## initially bare W(110), then modified (added H: 14.2 per nm²), recoil ejection of WH from the surface, kick along the outward normal to the group WH as a whole with ligands that it shared with its neighbours, which has 10 W-W, 2 W-H and 2 H-W bonds to the surface and whose W lies 1.10 Å below the highest atom, 0.85 nm² cell at 0 K
r2SCAN meta-GGA results
average Bader charge on the bonded H neighbours prior to recoil: -0.41 e
average Bader charge on the bonded W neighbours prior to recoil: 0.24 e